First-principles data

1. beta-Si3N4 (P63/m), interstitial Au, charge +1, atom: N with 3 Si at 1.77 to 1.78 Å and 1 Au at 2.37 Å, 2.4 Å from the defect: DFT-r2SCAN ground-state q_Bader(N) -2.20 e, Δq_Bader(N) relative to the pristine bulk 0.11 e
2. α-cristobalite SiO2(101) with 4.9 Q³ silanols/nm², N atom (in CHNO; bonded to H and C, and to Si of the surface) of reacted HNCO (turned into CH2NO2 (with OH from the slab, on Si)), 0.61 nm⁻² coverage: r2SCAN on r2SCAN+rVV10 geometries (remark: other products may be lower) Bader atomic charge q(N) in the electronic ground state -1.59 e, QTAIM charge of N in the presence of the core hole, including the hole's charge -1.37 e, Bader electrons gained by the adsorbate upon core-hole creation (overestimates the charge transfer) 0.29